DFT results

| formula | space group | case | method | remark | result | experiment |
|---|---|---|---|---|---|---|
| Sn₂Ag₂Ba | No. 139 | - | vdW-DF3-opt2 | - | density of electronic states g(E) within roughly 0.4 eV on either side of the Fermi level 0.395 states/eV per atom | - |
| SiO₂ | No. 122 | - | HSE | - | theoretical largest energy gap near the Fermi level 7.739 eV; theoretical energy gap between occupied and unoccupied states 7.739 eV | SiO2 (quartz, P3121): band gap 9.0 eV (approximate) |
| NbYSi | No. 139 | (100) surface plane, 5.9 Å film | GGA-PBEsol | - | surface energy γ 1.96 J/m^2 | - |
| Hf₄MgN₅ | No. 87 | (100) surface plane, 10.6 Å film | HSE | - | WF 2.35 eV | - |
| YAg7Al5 | C2 | neutral Ag-on-Al antisite (site 1 of 3), 26-atom cell | AM05 | - | density of electronic states g(E) within roughly 0.4 eV on either side of the Fermi level 0.319 states/eV per atom | - |
| Al₅Ag₂Sr | No. 71 | neutral Al vacancy (VAl) (2-fold site), 32-atom cell | r²SCAN | - | density of electronic states g(E) within roughly 0.4 eV on either side of the Fermi level 0.283 states/eV per atom | - |
| ZrSe₂I₂ | - | nanosheet | DFT-LDA | - | electron affinity χ 4.73 eV | - |
| UCs₂I₆ | No. 225 | - | GGA-PBEsol | - | theoretical density 5.189 g/cm³; average nearest-neighbor distance 3.235 Å; unit cell dimension a 11.74 Å; mean I NN distance 2.972 Å | - |
| Pd₃Te₄ | No. 12 | Te-site Se (SeTe) (4-fold site), 1 in 16 | r²SCAN | - | unit cell dimension a 13.24 Å; b lattice parameter 4.165 Å; c 6.964 Å; average bond length at the dopant site (4 nearest neighbors) 2.619 Å; change in cell volume per atom -0.876 % | - |
| Ni₂SrGe | No. 194 | neutral Sr self-interstitial (Srᵢ), 32-atom cell | vdW-DF-cx | - | density of electronic states g(E) within roughly 0.4 eV on either side of the Fermi level 0.659 states/eV per atom | - |
| Sr₄Ba₂Te₅S | No. 2 | - | HSE12s | - | directional harmonic mean hole mass ⟨1/m_h*⟩⁻¹ 0.412 m_0; G_H 21.52 GPa; E_Hill 53.53 GPa; largest normal-mode wavenumber at the simulation cell's Brillouin-zone center 184.0 cm^-1; mixing energy relative to BaSr₂S₃ and BaSr₂Te₃ in the C2/c structure 26.96 meV per atom; Voigt-Reuss-Hill Poisson ratio ν_VRH 0.243 | - |
| CoTiSi | No. 157 | Si-site Re (ReSi) (next to 6 Co and 3 Ti), 1 in 9 | r²SCAN | - | unit cell dimension a 5.982 Å; c 3.751 Å; average bond length at the dopant site (9 nearest neighbors) 2.469 Å; change in cell volume per atom 1.630 % | - |
| MoCoP₂ | No. 194 | neutral Co vacancy (VCo), 32-atom cell | PBEsol+DMFT | - | largest screened d-shell local moment in the paramagnetic phase 0.081 μB; largest instantaneous d-shell magnetic moment 1.734 μB | - |
| MnLa₄OSe₆ | No. 186 | - | GGA-PBEsol | - | formation energy per atom -2.00 eV atom⁻¹ | - |
| AlPd₂ScSr | No. 119 | Al-site Ga (GaAl), 1 in 5 | GGA-PBEsol | - | energy of substitution -0.04 eV | - |
| Sr2NbN3 | C2/c | (001) surface, 12.5 Å film | r²SCAN+SOC | - | electron affinity χ 1.84 eV | - |
| Sc5SiSe5 | C2/m | - | MACE-MPA-0 (machine-learned potential) | - | volume 22.1 Å^3/atom | - |
| GaInSSe | No. 10 | In-site Mg (MgIn), 1 in 8 | GGA-PBEsol | - | unit cell dimension a 4.419 Å; b lattice parameter 3.841 Å; c 10.51 Å; average bond length at the dopant site (4 nearest neighbors) 2.647 Å; change in cell volume per atom -4.762 % | - |
| BaLa2Zn3 | P4/mmm | (110) surface, 5.3 Å film | optB88-vdW | doubtful: it includes the strain energy of another functional's geometry | surface energy γ 1.05 J/m^2 | - |
| Cd4ZnSTe4 | R3m | - | r²SCAN | - | volume 31.8 Å^3/atom | - |
| ZrLaN₂ | No. 166 | Zr-site Mo (MoZr), 1 in 7 | HSE | - | energy of substitution 3.93 eV | - |
| Rh5NiIn6 | P2/m | (001) surface, 20.5 Å film | vdW-DF3-opt1 | - | density of electronic states g(E) within roughly 0.2 eV on either side of the Fermi level 0.457 states/eV per atom | - |
| Ga₅MoHf₂ | No. 139 | neutral Mo vacancy (VMo), 32-atom cell, from the pure elements | r²SCAN+SOC | doubtful: it includes the strain energy of another functional's geometry | E_f 0.11 eV | - |
| IrBa | No. 166 | (11-20) surface plane, 6.5 Å film | HSEsol | doubtful: it includes the strain energy of another functional's geometry | surface energy γ 0.75 J/m^2 | - |
| Al₇GaN₈ | No. 42 | neutral N vacancy (VN) (site 2 of 5), 64-atom cell | DSH | - | theoretical largest energy gap near the Fermi level 2.355 eV; theoretical energy gap between occupied and unoccupied states 2.088 eV; net μ_spin per cell 1 μB; maximum local spin moment 0.080 μB | - |
| Re2SSe2Te | P-1 | sheet, 1 layer | DFT-LDA | - | theoretical energy band gap 1.20 eV | - |
| AlB₄P₃As₂ | No. 160 | P-site Ge (GeP) (site 1 of 3), 1 in 12 | r²SCAN | - | unit cell dimension a 3.392 Å; c 42.65 Å; average bond length at the dopant site (4 nearest neighbors) 2.098 Å; change in cell volume per atom 0.344 % | - |
| Ba2CaB2Se6 | C2/m | - | PET-OMAD-S (machine-learned potential) | - | formation energy per atom -1.13 eV atom⁻¹ | - |
| Fe₂WV | No. 123 | (110) surface plane, 3.9 Å film | GGA-PBEsol | doubtful | net magnetization 0.23 μ_B/atom | - |
| Bi₂Pd₄Ca₃ | No. 12 | (110) surface plane, 8.4 Å film | HSE | - | density of electronic states g(E) within roughly 0.2 eV on either side of the Fermi level 0.297 states/eV per atom | - |
| Cu₂AgI₄ | No. 82 | neutral Ag-on-Cu antisite (AgCu) (site 2 of 2), 35-atom cell | GFN1-xTB (tight binding) | - | density of electronic states g(E) within roughly 0.4 eV on either side of the Fermi level 1.366 states/eV per atom | - |
| Bi3Se3O | P63/m | neutral Bi-on-Se antisite, 28-atom cell, from the pure elements | vdW-DF3-opt2 | doubtful: it includes the strain energy of another functional's geometry | E_f 0.97 eV | - |